Computed values

According to r2SCAN+rVV10, the reaction MoCl5 → MoCl4* + Cl* (dissociative adsorption) on bare TiN film surface, (100) orientation (in-plane supercell area 1.16 nm²) has a ZPE(product) − ZPE(separated reactants) of 0.05 eV.
At the r2SCAN+rVV10 level, atomic sulfur on the bare Ir(111) surface (surface coverage 0.98 /nm²) (remark: this method missed its lab check) shows an energy of adsorption, negative when adsorption is favorable of -5.65 eV.
At the rev-vdW-DF2 on r2SCAN+rVV10 geometries level, one Ar atom in amorphous SiBCN (hydrogen content 8 at.%, cell composition Si28B24N54C8H10) (lowest-energy interstitial site of one cell, centre 2.98 Å from the nearest pristine host atom, shortest contact with the host Ar···H 2.99 Å) (remark: not checked against measurements; the glass is a bond-switching model) shows a ΔE_sol (free gas → dissolved state, negative if exothermic) of -0.27 eV.
At the ωB97M-V with measured sublimation enthalpies and rev-vdW-DF2's formation energy of the solid level, the reaction Ti(N(CH3)2)3Cp(g) + 2 SiCl4(g) + 5 H2(g) → TiSi2(s) + 3 CH3NCH2(g) + 5/2 C2H4(g) + 8 HCl(g) (remark: this method missed its lab check) shows a ΔH_298K for the reaction of 9.18 eV.